Computed values

bare TiSi2 (001) substrate (C54 phase), surface Ti atom (bonded to 6 Si, and to O of the adsorbate; level with the adsorbate-free surface's top heavy atom) beside reacted SOCl2 (split into S (on Si and Ti), O (on Si and Ti) and 2 × Cl (on Ti)), adsorbed at a surface density of 0.64 × 10¹⁴ per cm²; r2SCAN on r2SCAN+rVV10 geometries (remark: the thin slab distorts; the surface is metastable, as it has a lower form; other products may be lower); ground-state Bader charge of Ti 1.43 e; final-state partial charge on Ti from Bader analysis, including the charge of the core hole 1.02 e